Calculated properties

* H-terminated Ge(100)-(2×1) (one H per dimer atom), etch step (*Ge)2(*GeH)Ge• + FNO(g) → (*Ge)2(*GeH)GeF + NO(g) (the dangling bond taking F from FNO), 1.28 nm² supercell: HSE06-D3(BJ)//r²SCAN+rVV10 (remark: its k-points omit Γ, so the gap may be too wide) calculated E_gap (thin slab, incl. surface states, before reaction) 1.08 eV, vacuum-referenced highest occupied eigenvalue of the slab prior to the step -5.12 eV, slab LUMO energy vs. vacuum before the reaction step -4.04 eV, calculated thin-slab band gap including surface states after the reaction step and removal of any gaseous product 1.75 eV, top of the slab's occupied states relative to vacuum at the end of the step, with any evolved gas removed -5.41 eV, bottom of the slab's unoccupied states relative to vacuum at the end of the step, with any evolved gas removed -3.66 eV
* Si(100)-(2×1), with one H on each dimer atom, etch step (*Si)2(*SiH)Si• + HCl(g) → (*Si)2(*SiH)SiCl + H(g) (the dangling bond taking Cl from HCl), 1.18 nm² cell: HSE06-D3(BJ)//r²SCAN+rVV10 (remark: its k-points omit Γ, so the gap may be too wide) calculated E_gap (thin slab, incl. surface states, before reaction) 1.47 eV, vacuum-referenced highest occupied eigenvalue of the slab prior to the step -5.29 eV, slab LUMO energy vs. vacuum before the reaction step -3.82 eV, calculated thin-slab energy gap at the reaction saddle point, taking surface states into account 1.92 eV, calculated thin-slab band gap including surface states after the reaction step and removal of any gaseous product 2.10 eV, top of the slab's occupied states relative to vacuum at the end of the step, with any evolved gas removed -5.71 eV
* Cl-covered Si0.5Ge0.5(100) surface (2×1, 1 Cl on each dimer atom), etch step (*Ge)2SiCl2 + HCl(g) → (*Ge)SiCl3 + *GeH (HCl breaking the Si-Ge back bond; once the site has reacted with 1 HCl), at the Si atom initially bonded to two Cl (2.05, 2.07 Å) and two Ge (2.40, 2.41 Å), 2.41 Å bond cleaved, 1.22 nm² surface cell: HSE06-D3(BJ)//r²SCAN+rVV10 (remark: includes the strain of a crowded layer; its k-points omit Γ, so the gap may be too wide; one random arrangement of the alloy; other bonds change too) calculated thin-slab energy gap at the reaction saddle point, taking surface states into account 1.74 eV
* hydroxylated monoclinic HfO2(001), with 7.6 bridging OH per nm², reaction O-AlMeCl* + H2O → O-AlCl(OH)* + CH4 (co-reactant's ligand exchange; following O-H* + AlMe2Cl → O-AlMeCl* + CH4; the grafted Al is bonded to two O and one OH of the surface), 1.06 nm² surface cell: HSE06-D3(BJ)//r²SCAN+rVV10 calculated energy gap of the unreacted thin slab including surface states 5.11 eV, position of the slab's highest filled level on the vacuum scale prior to the reaction step -7.44 eV, energy of the slab's lowest unoccupied state relative to the vacuum level before reaction -2.34 eV, calculated thin-slab band gap including surface states after the reaction and removal of any gaseous product 5.66 eV, highest occupied orbital energy E_HOMO of the reacted slab (vacuum level at zero, any gaseous product desorbed) -7.97 eV, lowest unoccupied orbital energy of the slab on the vacuum scale after the step, once any gaseous product has left -2.32 eV
* (0001)-oriented β-Si3N4 covered by NH2 and NH species at respective areal densities of 6.0 and 6.0 per nm², etch step (*N)SiF3 + FNO(g) → *N(NO) + SiF4(g) (FNO breaking the last Si-N back bond; once the site has reacted with 2 HF), 1.50 nm² supercell: r²SCAN+rVV10 calculated E_gap (thin slab, incl. surface states, before reaction) 3.97 eV, calculated thin-slab band gap including surface states after the reaction step and removal of any gaseous product 2.69 eV
* α-cristobalite SiO2(101) with a single-silanol density of 4.9 nm⁻², reaction Ta-O-H* + GaMe3 → Ta-O-GaMe2* + CH4 (next cycle's ligand exchange; following O-H* + TaCl5 → O-TaCl4* + HCl and then O-TaCl4* + H2O → O-TaCl3(OH)* + HCl and then O-TaCl3(OH)* + H2O → O-TaCl2(OH)2* + HCl and then O-TaCl2(OH)2* + H2O → O-TaCl(OH)3* + HCl and then O-TaCl(OH)3* + H2O → O-Ta(OH)4* + HCl; the grafted Ta is bonded to one O and one OH of the surface), 1.63 nm² surface cell: HSE06-D3(BJ)//r²SCAN+rVV10 (remark: other bonds change too) calculated E_LUMO − E_HOMO of the thin slab in the TS configuration (surface states counted) 5.35 eV, calculated thin-slab band gap including surface states after the reaction and removal of any gaseous product 5.21 eV, highest occupied orbital energy E_HOMO of the reacted slab (vacuum level at zero, any gaseous product desorbed) -6.85 eV, lowest unoccupied orbital energy of the slab on the vacuum scale after the step, once any gaseous product has left -1.64 eV